Task: estimate the SevenNet-0 (machine-learned potential) result for CuAl2Se3Cl in Cm.
Answer: volume per atom 24.7 Å^3/atom

Q: What does DFT-LDA give for PtPdAgSi in P4mm?
A: The volume per atom is 14.3 Å^3/atom.